B2GP-PLYP-D3(BJ)//ωB97X-D3(BJ) run on the gas-phase dissociation AsCl2(NEtMe) → AsCl(NEtMe) + Cl (remark: not checked against measurements) finished: BDE(0 K) = 3.30 eV
r2SCAN+rVV10 run on isolated C atom on unsupported monolayer WS2 (1H phase) with one upper-surface S vacancy, where it lands from above finished: height above the sheet's mid-plane = 0.87 Å, Bader charge on C = -0.98 e, magnetic moment in the PAW sphere of C = 0.00 μB, d_min(guest C–sheet W) = 2.02 Å, max. atomic displacement (sheet) = 0.06 Å, net magnetic moment = 0.00 μ_B
ωB97M-V//r2SCAN+rVV10 run on GaAs(110), with one OH on each top Ga and one H on each top As, etch step *Ga + *AsH2 + HF(g) → *Ga-F + AsH3(g) (HF turning AsH2 into AsH3; once the site has reacted with 1 HF), surface unit cell of 1.35 nm² (remark: not checked against measurements; the surface is metastable, as it has a lower form) finished: E_ads before reaction (negative = bound) = -0.84 eV
r2SCAN+rVV10 run on pristine C54-TiSi2(001), trichloro(cyclopentadienyl)hafnium adsorbed, 1.57 nm² surface unit cell (remark: not checked against measurements; includes a rearrangement of the surface; the slab has a lower form) finished: adsorption energy for molecular (undissociated) adsorption, negative if favourable = -3.00 eV
r2SCAN on HSE06 geometries run on ZnO, N incorporated on the O sublattice, charge 0, spin 1/2, about Cs symmetry, nucleus: Zn with 1 N at 1.96 Å and 3 O at 1.97 to 1.99 Å, 1.96 Å from the atom with the most spin (remark: its structure isn't quite that of the measured centre) finished: CQ(⁶⁷Zn) = -8.02 MHz, net unpaired spin inside the atomic Voronoi polyhedron = 0.030 electrons
rev-vdW-DF2 run on one fluorine atom incorporated on the aluminum sublattice of RhAl at 4.3 Å below the Al/Rh-terminated (110) face finished: F height above the topmost atoms of the clean surface = -4.39 Å, F displacement from the ideal lattice site = 0.08 Å, closest fluorine–rhodium contact distance = 2.60 Å, closest fluorine–aluminum contact distance = 2.88 Å, Bader charge on F = -0.71 e, largest atomic displacement in the host lattice = 0.10 Å
DFT-HSE06 run on tin substituting for indium together with added hydrogen near the amorphous HfO2/amorphous In3GaZn2O8 interface, 6.6 Å from interface 1 on the amorphous In3GaZn2O8 side (remark: one site in one model; not checked against measurements) finished: H binding energy relative to interstitial H 6.3 Å into a-In3GaZn2O8, positive if bound, EF at the VBM of a-In3GaZn2O8 = 0.00 eV, EB, positive when bound, relative to interstitial H 6.3 Å deep in amorphous In3GaZn2O8, EF at the centre of the amorphous In3GaZn2O8 gap = 0.00 eV, E_bind (> 0 if bound) relative to interstitial H 6.3 Å into amorphous In3GaZn2O8, EF at CBM (a-In3GaZn2O8) = 0.00 eV
HISS run on diamond cubic Si (space group Fd-3m), vacancy of Si next to interstitial Li, net spin 2 μB at charge -1 and 1 μB at charge -2 (remark: the spin is unsure) finished: ΔQ in the one-dimensional configuration coordinate diagram (-1/-2) = 1.74 amu^½ Å, max. atomic displacement, -1/-2 = 0.23 Å
ωB97M-V/C-PCM//B3LYP-D4 run on the aqueous cleavage of the Si-N bond of SiF3-NHSiH3 (a cluster model of silicon nitride) by HCl, 3 further explicit waters, etchant at 1 mol/L, its parts already together, associative path (remark: this method missed its lab check; the change with temperature is unreliable; ωB97M-V's Si-N barriers are far below those from measured etch rates) finished: decadic logarithm of the Eyring–Polanyi rate per bond in s⁻¹ at 80 °C with the pre-formed etchant complex at 1 mol dm⁻³ = 2.5
DD-PBE0 run on an O vacancy in amorphous InGaZnO4 of low density (5.53 g/cm³), mean over sites, Fermi level at the conduction band minimum, against ½O2 (remark: a learned potential made the glass; not checked against measurements) finished: formation energy in charge state +2 = 4.53 eV
HSE06 (relaxed in HSE06) run on an O vacancy in amorphous In-Ga-Zn oxide (In:Ga:Zn = 5:1:3), 168-atom sample no. 1 (remark: a learned potential made the glass; not checked against measurements; the RPA puts such levels lower in energy; corrected for the glass's own relaxation) finished: energy of the conduction band minimum relative to the (+2/0) transition level, between each charge state's most favourable site = -0.39 eV
transition-state theory on ωB97M-V//r2SCAN+rVV10 run on methylated amorphous SiO2 with 2.8 Si-CH3/nm² and 1.4 OH/nm² (model of SiOCH), reaction O-H* + Ru(EtCp)2 → O-Ru(EtCp)* + EtCpH (Ru(EtCp)2 = bis(ethylcyclopentadienyl)ruthenium) at a full inhibitor layer of (diethylamino)trimethylsilane (bound by SiMe3(NEt2) + H* → SiC3H9* + C4H11N; 0.7 per nm²), surface cell area 1.45 nm², p = 10 Pa (remark: not checked against measurements; one patch of a glass that a learned potential made; the slab may have a lower form; with estimated vibrations) finished: Arrhenius activation energy of the reaction from the adsorbed state at 250 °C = 2.74 eV, log10[k(250 °C)/s⁻¹] for the adsorbed precursor state reacting = -13.3, log10(k_rev/s⁻¹) at 250 °C = 6.5, Ea for desorption of the gaseous product (Arrhenius, 250 °C) = 1.14 eV, log10 k_des (k_des in s⁻¹) for the gaseous product at 250 °C = 8.2, log10 γ (γ = reaction probability per collision) at 250 °C = -24.2